First-principles data

LaPd₆Bi intermetallic in P4/mmm by optB88-vdW => density of states within about 0.4 eV of the Fermi energy 0.373 states/eV per atom